Simulation summary

At the HSE06 on r2SCAN geometries level, a Ga atom (bonded to 5 O; to 6 O without the defect; 2.33 Å from the defect) at an O vacancy holding one H (charge -1; as H on metal; the missing O was bonded to 2 In, 1 Ga and 1 Zn; nearest metals In at 1.3 Å, In at 2.1 Å, Ga at 2.3 Å, Zn at 2.7 Å and Ga at 3.4 Å) in amorphous InGaZnO₄ generated with a cooling rate of 3 K/ps (remark: such values missed their lab check; a learned potential made the glass; metals trap two of the electrons, and in HSE06 such forms are almost never as stable as charge +1) shows a ⁷¹Ga QCC (C_Q) of -11.5 MHz.